First-principles data

Within HSE06, Y2AgCu4Ga3 [P-4m2] is found to have an average DOS within approximately ±0.4 eV of the Fermi level of 0.437 states/eV per atom.

LaPdPt3Al3 [P2/m] was studied in r2SCAN, where its average DOS within approximately ±0.4 eV of the Fermi level equals 0.341 states/eV per atom and its mixing enthalpy with respect to R-3m LaPt4Al3 and R-3m LaPd4Al3 equals 26.04 meV/atom.

Within r2SCAN+D3(BJ)-ATM, the RbNaCdO2(001) surface [C2/c] (thickness t = 9.6 Å) is found to have a specific surface energy of 0.65 J/m².

Within PBEsol, Cu4Al2InBS8 [C2] is found to have an effective mass of electrons of 0.21 m0.

the La2CuZnSi2(11-20) surface [P-6m2] (thickness t = 6.2 Å) was studied in r2SCAN, where its specific surface energy equals 1.36 J/m².

Within HSE06+D3(BJ), V(P)[0] (next to 1 Al and 3 Ga) in GaAl2P3 [P3m1] (calculated in a cell of 24 atoms) is found to have a theoretical HOMO-LUMO gap of 0.000 eV.

V(Ru)[0] (site 3 of 3) in Ru7IrSi8 [Fmmm] (calculated in a cell of 32 atoms) was studied in optB88-vdW (remark: doubtful), where its average DOS within approximately ±0.4 eV of the Fermi level equals 0.205 states/eV per atom.

Within HSE06, the Y3AsS2(10-10) surface [P-3m1] (thickness t = 13.6 Å) (remark: doubtful: it includes the strain energy of another functional's geometry) is found to have a specific surface energy of 1.15 J/m².

Within r2SCAN, V(Hf)[0] in Hf2PdH2 [I4/mmm] (calculated in a cell of 25 atoms) is found to have an average nearest-neighbor outward relaxation at the defect site of 0.032 Å and a maximum atomic displacement in the host lattice of 0.107 Å.

La2PdSi3 [P6/mmm] was studied in r2SCAN, where its average DOS within approximately ±0.4 eV of the Fermi level equals 0.400 states/eV per atom.

Within HSE06, Pb(Au) in Ra2AuInO4 [P4/mmm] (substitution level 1/4) is found to have a net spin magnetisation per cell of 1 μ_B and a max. atomic spin moment ms of 0.211 μ_B.

Y2Nb2C3 [C2/m] was studied in HISS+SOC, where its average DOS within approximately ±0.2 eV of the Fermi level equals 0.290 states/eV per atom.

A sheet of MoNCl3 [P-1] (1 layer) was studied in r2SCAN+rVV10, where its mean nearest-neighbour (NN) spacing equals 2.052 Å, its thickness between the outermost atoms equals 5.970 Å, its cell length a equals 8.141 Å and its cell parameter along the b axis equals 9.115 Å.

Within LDA, Be(Si) in ε-FeSi-type NiSi (25% Be doping) is found to have an average DOS within approximately ±0.4 eV of the Fermi level of 0.316 states/eV per atom.

hexagonal TbH3O3 was studied in MACE-MPA-0 (machine-learned potential), where its formation enthalpy equals -2.12 eV atom⁻¹.

A thin film exposing the (100) face of NbIr2Cu (t_film ≈ 8 Å, surface ∥ parent {110}_tet) was studied in r2SCAN, where its average DOS within approximately ±0.2 eV of the Fermi level equals 0.805 states/eV per atom.

the LaScSe2(11-20) surface [R-3m] (thickness t = 7.9 Å) was studied in PBEsol, where its theoretical energy gap equals 0.00 eV.

Within LDA, YNbN2 [Pnma] is found to have an average DOS within approximately ±0.4 eV of the Fermi level of 0.275 states/eV per atom.

Within PBEsol, Ta2AlC [Cmcm] is found to have a volume of 14.1 A^3/atom.

Tl2SeSO4F2 [Pm] was studied in r2SCAN, where its formation enthalpy equals -1.34 eV atom⁻¹.

Within HISS, the double perovskite Sr2CuOsO6(100) surface (thickness t = 5.3 Å) (remark: doubtful: this k-mesh is coarse for a metal) is found to have a VBM depth below vacuum of 5.82 eV.

Fe substituting for Nb (site 2 of 2) in TaNb2MoS8 [P1] (1 in 4) was studied in rVV10, where its cell length a equals 3.292 Å, its cell parameter along the b axis equals 5.748 Å, its cell length c equals 12.68 Å, its mean dopant–neighbour distance over the 6 closest atoms equals 2.362 Å and its relative change in mean atomic volume equals -2.402 %.

Within HSE06, Ge9C [R3m] is found to have an average DOS within approximately ±0.2 eV of the Fermi level of 0.053 states/eV per atom.

Within r2SCAN, the PdGaAl(100) surface [I4mm] (thickness t = 10.0 Å) is found to have a work function of 4.48 eV.

Rh(Si) in Hf3Si2 [P4/mbm] (substitution level 1/12) was studied in OFR2, where its average DOS within approximately ±0.4 eV of the Fermi level equals 0.701 states/eV per atom.

Zr(Nb) (site 1 of 2) in Hf4Nb2TiC7 [Imm2] (substitution level 1/4) was studied in HSE06, where its average DOS within approximately ±0.4 eV of the Fermi level equals 0.167 states/eV per atom.

the Ti3Co2Al3(10-10) surface [P-62m] (thickness t = 11.6 Å) was studied in PET-OMat-S (machine-learned potential), where its specific surface energy equals 2.18 J/m².

Within HSE06, a sheet of In3GaTeSe3 (remark: doubtful) is found to have an EA of 4.20 eV.

the Rb2WF4Cl2(010) surface [C2/m] (thickness t = 6.2 Å) was studied in r2SCAN, where its specific surface energy equals 0.30 J/m².

SmRh2Si2 [Fmmm] was studied in PBEsol+SOC, where its average DOS within approximately ±0.4 eV of the Fermi level equals 1.623 states/eV per atom.

V(Au)[0] (site 2 of 5) in Au12CuIn3 [P4/mmm] (pure-element reservoirs, 32-atom supercell) was studied in PBEsol, where its E_f equals 0.33 eV.

Within optPBE-vdW, Fe3Pd5 [Cmmm] is found to have a magnetic moment of 1.32 μB/atom.